Task: estimate the r²SCAN result for orthorhombic Ag2Nb (Immm, orthorhombic).
Answer: density 9.936 g/cm³, mean distance to the nearest neighbour 2.756 Å, lattice constant a 2.756 Å, lattice constant b 4.377 Å, lattice constant c 8.550 Å and mean distance from the Ag site to its 12 nearest neighbours 2.903 Å

Task: estimate the r²SCAN result for cubic Cl6TiY (Fm-3m, cubic).
Answer: density 2.274 g/cm³, mean distance to the nearest neighbour 2.438 Å, lattice constant a 10.07 Å and mean distance from the Cl site to its 2 nearest neighbours 2.517 Å

Q: What does GGA-PBEsol give for hexagonal CaGd2Zn6 (P6/mmm, hexagonal)?
A: The density is 6.888 g/cm³, the mean distance to the nearest neighbour is 2.736 Å, the lattice constant a is 7.664 Å, the lattice constant c is 3.540 Å and the mean distance from the Gd site to its 12 nearest neighbours is 3.107 Å.

Task: estimate the HSE06 result for rhombohedral Al2Ga2N7Y3 (R3m, rhombohedral).
Answer: density 5.911 g/cm³, mean distance to the nearest neighbour 2.209 Å, lattice constant a 3.178 Å, lattice constant c 53.78 Å and mean distance from the Y site to its 6 nearest neighbours 2.339 Å

Task: estimate the GGA-PBEsol result for hexagonal InNi5 (P-62m, hexagonal).
Answer: density 9.560 g/cm³, mean distance to the nearest neighbour 2.487 Å, lattice constant a 4.460 Å, lattice constant c 4.116 Å and mean distance from the In site to its 12 nearest neighbours 2.604 Å

Q: What does GGA-PBEsol give for tetragonal ClHTl2 (P4/mmm, tetragonal)?
A: The density is 6.784 g/cm³, the mean distance to the nearest neighbour is 2.983 Å, the lattice constant a is 4.274 Å, the lattice constant c is 5.966 Å and the mean distance from the Tl site to its 6 nearest neighbours is 3.009 Å.

Task: estimate the r²SCAN result for cubic Co4N12OP6 (I-43m, cubic) (remark: not the ground state).
Answer: density 3.925 g/cm³, mean distance to the nearest neighbour 1.715 Å, lattice constant a 8.002 Å and mean distance from the Co site to its 4 nearest neighbours 2.036 Å

Q: What does GGA-PBEsol give for Cs2BeSi (Cmcm)?
A: The density is 3.756 g/cm³, the mean distance to the nearest neighbour is 2.839 Å, the lattice constant a is 11.35 Å, the lattice constant b is 7.400 Å, the lattice constant c is 6.380 Å and the mean distance from the Be site to its 2 nearest neighbours is 2.152 Å.

Q: What does r²SCAN give for tetragonal Bi4MgPd3Sr2 (P-4m2, tetragonal)?
A: The density is 8.545 g/cm³, the mean distance to the nearest neighbour is 2.949 Å, the lattice constant a is 4.708 Å, the lattice constant c is 11.88 Å and the mean distance from the Mg site to its 4 nearest neighbours is 2.886 Å.

Task: estimate the r²SCAN result for trigonal C6Hf3Si2W (P3m1, trigonal).
Answer: density 8.692 g/cm³, mean distance to the nearest neighbour 2.013 Å, lattice constant a 3.327 Å, lattice constant c 16.89 Å and mean distance from the Hf site to its 4 nearest neighbours 2.125 Å

Task: estimate the r²SCAN result for MgCdRh8Zn4Sn2 (I4/mmm).
Answer: density 10.35 g/cm³, mean distance to the nearest neighbour 2.652 Å, lattice constant a 6.168 Å, lattice constant c 12.31 Å and mean distance from the Sn site to its 8 nearest neighbours 2.658 Å

Q: What does HSE06 give for orthorhombic F4MnZn (P2_12_12, orthorhombic)?
A: The density is 4.412 g/cm³ and the mean distance to the nearest neighbour is 2.048 Å.

Task: estimate the r²SCAN result for tetragonal Ag5Al2Y (I4/mmm, tetragonal).
Answer: density 7.794 g/cm³, mean distance to the nearest neighbour 2.772 Å, lattice constant a 4.702 Å, lattice constant c 13.15 Å and mean distance from the Ag site to its first shell of neighbours 3.025 Å

Task: estimate the HSE06+D3 result for monoclinic F3Kr (P2_1/c, monoclinic).
Answer: density 3.303 g/cm³, mean distance to the nearest neighbour 1.859 Å, lattice constant a 6.445 Å, lattice constant b 7.150 Å, lattice constant c 6.146 Å and β of the conventional cell 90.70 °

Task: estimate the r²SCAN result for trigonal Al2AsP (P3m1, trigonal).
Answer: density 3.065 g/cm³, mean distance to the nearest neighbour 2.400 Å, lattice constant a 3.932 Å, lattice constant c 12.93 Å and mean distance from the Al site to its 4 nearest neighbours 2.414 Å

Task: estimate the r²SCAN+rVV10 result for VPtS4 (P-3m1).
Answer: density 5.610 g/cm³, mean distance to the nearest neighbour 2.383 Å, lattice constant a 3.434 Å, lattice constant c 10.85 Å and mean distance from the V site to its 6 nearest neighbours 2.399 Å